[r²SCAN+rVV10 with HSE06 band edges] trigonal tellurium, phosphorus interstitial defect (remark: an unsure finite-size correction; a lower state may be missing; a charge may not be stable; this method missed its lab check on levels): zero-phonon energy for hole capture at a centre of charge 0 = 0.36 eV
[r²SCAN] MoN (Pnma), Ta migration by the vacancy mechanism, on Mo's site, paired with a vacancy of Mo, axes b < c < a, rich limits set by the pure elements or spontaneous vacancies, ignoring other compounds (remark: this method missed its lab check; the perfect host can distort, which makes this less sure; a lower path may be missing; diffusion in real samples may be far faster): Q with thermal equilibrium vacancies (Mo-rich limit) = 3.68 eV, Q with thermal equilibrium vacancies (N-rich limit) = 2.65 eV
[r²SCAN] amorphous 2:2:1 indium-gallium-zinc oxide, In atom (bonded to 6 O; to 5 O without the defect; 2.98 Å from the defect) at interstitial H (charge +1; as a hydroxyl; nearest metals In at 2.7 Å, Zn at 2.9 Å, In at 3.0 Å, Zn at 3.0 Å and In at 3.0 Å) (remark: not checked against measurements; a learned potential made the glass; includes a lasting rearrangement of the glass; without the cell's charged background, about 0.2 eV higher per unit of positive charge; with the core hole its sign may differ): In 1s XPS binding energy shift (initial-state approximation) referenced to the mean of all In sites in the defect-free film = -0.24 eV, initial-state In 1s core-level binding energy shift relative to the same atom in the defect-free structure = 0.10 eV
[r²SCAN] amorphous 1:3:6 indium-gallium-zinc oxide, Ga atom (bonded to 4 O; 3.15 Å from the defect) at an O vacancy with one H 3.7 Å away (charge -1; as H on metal; the missing O was bonded to 1 Ga and 3 Zn; the metals nearest to the vacant site are Ga at 1.3 Å, Ga at 1.7 Å, Zn at 2.3 Å, Zn at 3.3 Å and Zn at 3.4 Å) (remark: not checked against measurements; a learned potential made the glass; metals trap two of the electrons, and in HSE06 such forms are almost never as stable as charge +1; without the cell's charged background, about 0.2 eV higher per unit of positive charge; with the core hole its sign may differ): Ga 1s XPS binding energy shift (initial-state approximation) referenced to the mean of all Ga sites in the defect-free film = 0.59 eV, initial-state Ga 1s core-level binding energy shift relative to the same atom in the defect-free structure = 0.17 eV
[ωB97M-V/SMD//B3LYP-D4] Mo–O bond cleavage in MoO₂(OH)-OMoO₂OH (a cluster model of MoO₃) by HF₂⁻ in aqueous solution, 2 further explicit waters, etchant at 1 mol/L, a path on which the metal first binds the new group (remark: this method missed its lab check; the metal has fewer neighbors than in many solids, so may react far more easily than its film; the metal may hold too few waters; ωB97M-V's barriers on metals are below measured ones; forms with a further bridge, which can be much lower, were left out): electronic part (gas phase) of the Gibbs activation barrier at 25 °C = 32.8 kJ/mol, continuum solvation correction ΔΔG_solv to the free-energy barrier at 25 °C = 3.0 kJ/mol, ΔZPE‡ at 25 °C = -5.2 kJ/mol, ΔH‡_thermal (25 °C, excl. ZPE) = -0.2 kJ/mol, activation entropy term −TΔS‡ at 25 °C = -2.3 kJ/mol
[HSE06] zinc-blende InP (F-43m), Re on In's site, net spin 2 μB at charge +2 and 1 μB at charge +1 (remark: such energies were too low in their lab check): vertical optical emission energy, conduction band to defect, charge +2 before capture = 1.03 eV, vertical optical ionization energy, electron to the conduction band, initial charge state +1 = 1.25 eV, vertical photoluminescence energy for hole capture at charge +1 = 0.10 eV, vertical valence-band-to-defect transition energy, initial charge +2 = 0.32 eV
[RPBE ΔSCF on r²SCAN+rVV10 geometries] clean, distorted cubic TaN(100) surface, C atom (bonded to H, O and 2 C; one of 4 alike) of intact adsorbed Ti(OiPr)4, coverage 0.65 per nm² (remark: its lab check passed, but had no case like this; the thin slab distorts; the surface is metastable, as it has a lower form; the slab is probably too thin, so it may be 0.4 eV off; the hole is probably overscreened in this small cell): C 1s BE (vs. EF, one-point calibration to experiment) = 287.29 eV
[LAK on r²SCAN geometries] amorphous In-Ga-Zn oxide (In:Ga:Zn = 2:1:3), H atom (of a hydroxyl; nearest O at 0.984 and 1.91 Å; its O has Zn at 2.10 Å (which has 4 O), In at 2.24 Å (6 O), In at 2.30 Å (6 O)) at interstitial H (charge +1; as a hydroxyl; nearest metals Zn at 2.4 Å, Zn at 2.4 Å, In at 2.5 Å, In at 2.6 Å and In at 2.7 Å) (remark: such values missed their lab check, which had only other elements; a learned potential made the glass): nuclear quadrupole coupling constant C_Q of ²H = 0.238 MHz, electric-field-gradient (EFG) asymmetry η = 0.08
[r²SCAN with a full core hole] amorphous 3:1:2 indium-gallium-zinc oxide, O atom (neighbours Zn at 1.98 Å (which has 4 O), Zn at 1.99 Å (5 O), In at 2.12 Å (6 O), In at 2.26 Å (5 O)), defect-free, quenched sample 6, 1 eV broadening, energy scale calibrated to ZnO's measured peak (remark: not checked against measurements; a learned potential made the glass): σ_peak (O K-edge absorption, 1st of 3 peaks) = 1.15 Mb, O K-edge absorption cross section at the 2nd of 3 peaks = 0.76 Mb, O K-edge absorption cross section at the 3rd of 3 peaks = 0.36 Mb
[HISS] monoclinic hafnium(IV) oxide (P2₁/c, #14), vacancy–hydrogen defect pair (Vac(O)–Hᵢ), on the O site with 3 Hf neighbours at a mean 2.08 Å, net spin 1 μB at charge 0 and 0 μB at charge -1, in a metastable form at charge -1 (remark: one charge is never the lowest (negative U); such values missed their lab check): vertical optical ionization energy, electron to the conduction band, initial charge state -1 = 2.46 eV
[PBEsol] Cu substituting for Al at the coincidence interface of NiAl(110) with Ru(0001), one solute atom per 0.93 nm², matched at 8:15 surface cells, rotated by 30°, Ru strained by -0.2% and -2.2% (remark: not checked against measurements; an idealized interface, with no sites tried inside the Ru): min E_seg vs. substitutional solute in bulk NiAl (E_seg < 0: segregation favored) = -0.12 eV
[r²SCAN ΔSCF on HSE06 geometries] Al₂O₃ on In₃GaZn₂O₈ (both amorphous), Ga atom (bonded to 3 O at 1.89 to 1.92 Å and 1 In at 2.71 Å; 1.8 Å from the defect's centre; 1.2 Å into the amorphous In3GaZn2O8 from the interface) at an O vacancy (charge 0; 1.1 Å into the amorphous In3GaZn2O8 from the interface) in a stack (remark: atoms' shifts narrowly missed their lab check; one small model of the interface; includes a wider rearrangement of the stack; atoms move off their sites): EB(Ga 2p, with defect) − EB(Ga 2p, same atom without defect) = -0.61 eV